DFT results

Ta2N (P-31m), F trapped at a vacancy of Ta, F next to 3 Ta and 3 N, including the vacancy's formation, F taken from F2 gas, removed Ta referred to the pure element by PBEsol on rescaled r2SCAN geometries (remark: not checked against measurements) -> solution energy (without zero-point energy) 0.02 eV, solution energy (with zero-point energy from r2SCAN) 0.06 eV
pristine β-Ga2O3(010), C atom (in C5H7O2; bonded to 3 H and C; one of 2 alike) of reacted acetylacetone (enol) (split into C5H7O2 (on Ga) and H (on O)), adsorbate coverage of 0.73 per nm² by PBEsol ΔSCF on r2SCAN+rVV10 geometries (remark: not checked against measurements; the surface is metastable, as it has a lower form; other products may be lower) -> core-level C 1s binding-energy shift (relative to C bonded to 3 H and C in gaseous Hacac, 1.50 Å from its heavy neighbour) 0.12 eV
porous OSG (SiCOH) network of composition Si27C18O45H54 with three Si atoms for every two methyl groups, one H2O molecule, closest guest–host pair H···H at 2.36 Å, in one cell's bottleneck centred 1.65 Å from the nearest atom of the glass without the guest by r2SCAN+rVV10 (remark: the glass is a bond-switching model; a lower path may be missing) -> length of the hop over the barrier 3.5 Å, largest net move of an atom of the glass in the hop over the barrier 0.6 Å, barrier of that single hop from its shallower side (at coarser settings) 0.07 eV, barrier of that single hop from its deeper side (at coarser settings) 0.12 eV
gas-phase dissociation SiMe2(iPr) → SiMe2 + iPr by PBE0-D3(BJ)//ωB97X-D3(BJ) (remark: not checked against measurements) -> bond dissociation energy at 0 K 2.44 eV